Task: estimate the r2SCAN meta-GGA result for Ga substituting for Sn in ZrNi4Sn (space group F-43m) (1 in 4).
Answer: substitution energy E_sub -0.32 eV

Task: estimate the rVV10 result for Al at the Cu position in Sn3CuO4 (space group P4mm, #99) (1-in-4 replacement).
Answer: substitution energy E_sub -3.91 eV

Task: estimate the MACE-MPA-0 (machine-learned potential) result for Cl substituting for Se (next to 3 Ga) in In3GaTe2Se2 (space group P3m1) (1 in 8) (remark: doubtful: it includes the strain energy of another functional's geometry).
Answer: substitution energy E_sub -0.43 eV

Task: estimate the MACE-MPA-0+D3(BJ) (machine-learned potential) result for In at the Cd position in BaCdAsF (space group P4/nmm, #129) (1-in-8 replacement).
Answer: substitution energy E_sub -0.09 eV

Q: What does SevenNet-l3i5 (machine-learned potential) give for I substituting for Se in Sn4S5Se2Te (space group Cm) (1 in 4)?
A: The substitution energy E_sub is -0.20 eV.

Task: estimate the PET-OMat-S+D3(BJ) (machine-learned potential) result for Hg substituting for Ag (next to 3 Br and 3 Cl) in Ag3ClBr2 (space group P-3m1) (1 in 12).
Answer: substitution energy E_sub 0.48 eV

Q: What does PET-OMAD-S (machine-learned potential) give for Zn at the Al position in B2 nickel monoaluminide (1-in-16 replacement)?
A: The substitution energy E_sub is 0.69 eV.

Task: estimate the r2SCAN+rVV10 result for S substituting for Se (site 1 of 4) in WMoSe2Te2 (space group P3m1) (1 in 12).
Answer: substitution energy E_sub -0.44 eV

Q: What does DFT (PBEsol) give for Mg at the Ga position in gallium mononitride (1-in-18 replacement)?
A: The substitution energy E_sub is 1.19 eV.

Q: What does DFT (PBEsol) give for Pd at the Pt position in L10 NiPt (1-in-16 replacement)?
A: The substitution energy E_sub is 0.21 eV.

Task: estimate the SCAN result for Sn substituting for As in Sb3AsSe3 (space group R3m) (1 in 4) (remark: doubtful: it includes the strain energy of another functional's geometry).
Answer: substitution energy E_sub 0.32 eV

Task: estimate the r2SCAN meta-GGA result for S at the As position (next to 3 Al and 1 Ga) in GaAl4As5 (space group Cm, #8) (1-in-15 replacement) (remark: doubtful: it includes the strain energy of another functional's geometry).
Answer: substitution energy E_sub 0.54 eV

Q: What does PBE+D3(BJ) give for Br at the S position (next to 2 Pt and 1 Sn) in Sn2PtS2Se4 (space group Cm, #8) (1-in-6 replacement)?
A: The substitution energy E_sub is 0.27 eV.

Task: estimate the DFT-LDA result for Ge substituting for C in 2H-SiC (space group P63mc) (1 in 18).
Answer: substitution energy E_sub 4.11 eV

Q: What does SCAN give for Al at the Si position in zinc silicon nitride (space group R3m, #160) (1-in-7 replacement) (remark: doubtful: it includes the strain energy of another functional's geometry)?
A: The substitution energy E_sub is -0.93 eV.

Task: estimate the DFT-LDA result for P at the O position (next to 2 Ru and 1 W) in WRuO4 (space group P-42_1m, #113) (1-in-16 replacement) (remark: doubtful: it includes the strain energy of another functional's geometry).
Answer: substitution energy E_sub 4.69 eV